Crystal  System  Functional  Remark  Result
rutile-type TiO2 with 4 Te substituted for Ti per 8 formula units  P1, one SQS, σij = 0  r²SCAN+rVV10  not checked against measurements; functionals give different forms of the rutile cell  effective co-ordination number of tellurium 3.6; maximum Te displacement from the ideal position 0.34 Å; maximum O displacement from the ideal position 0.59 Å
tetragonal (P42/nmc) HfO2 with Te on 3.12% of the cation sites  stress-free, one quasi-random Hf31TeO64 cell  r²SCAN+rVV10  the tetragonal cell is distorted, and is tetragonal only on average; the atoms moved further after the cell was relaxed, which leaves some stress  ECN(Te) 4.8; d_mean(Te), bond length 2.080 Å; ECN(Hf) 6.5; d_mean(Hf), bond length 2.129 Å; ECN(O) 3.2; d_mean(O), bond length 2.129 Å
monoclinic (P21/c) ZrO2 with Te on 6.25% of the cation sites  stress-free, one quasi-random Zr30Te2O64 cell  r²SCAN+rVV10  -  ECN(Te) 3.9; d_mean(Te), bond length 2.015 Å; ECN(Zr) 6.7; d_mean(Zr), bond length 2.145 Å; ECN(O) 3.4; d_mean(O), bond length 2.141 Å
polar orthorhombic Hf0.5Zr0.5O2 (space group 29) with a cation-site Te fraction of 3.12%  fully relaxed, single Zr16Hf15TeO64 SQS  r²SCAN+rVV10  -  ECN(Te) 4.7; d_mean(Te), bond length 2.067 Å; ECN(Hf) 6.8; d_mean(Hf), bond length 2.134 Å; ECN(Zr) 6.8; d_mean(Zr), bond length 2.147 Å